Si(100)-(2×1), with one H on each dimer atom, band of the antisymmetric B-Cl stretch of Cl bonded to B (one mode per cell) at the reacting site after the step Si-H* + BCl3 → Si-BCl2* + HCl, 1.2 nm² cell
functional: DFT (PBEsol)
remark: not checked against measurements; the product may have lower forms
IR intensity per cell from the dynamic dipole normal to the surface: 9.8 km/mol

α-cristobalite SiO2(101) with 4.9 single silanols per nm², band of the Si-O stretch of OH bonded to Si (mixed with the bend of OH bonded to Si; motion of the slab's own bonds; 3 modes per cell) at the reacting site before the step Hf-O-H* + ZrCl4 → Hf-O-ZrCl3* + HCl (earlier: HfCl4 binds at O-H and loses Cl as HCl, then H2O replaces the grafted group's Cl with OH, releasing HCl (three times)), 1.6 nm² cell
functional: DFT (PBEsol)
remark: not checked against measurements
IR intensity per cell from the dynamic dipole normal to the surface: 140 km/mol